DFT results

trigonal indium aluminum phosphide (In2AlP3) (P3m1) / DFT-PBEsol / mean atomic volume 23.7 Å³ per atom
B6N5P (P-62m), at 6 GPa / DFT-PBEsol / theoretical minimum direct band gap 0.386 eV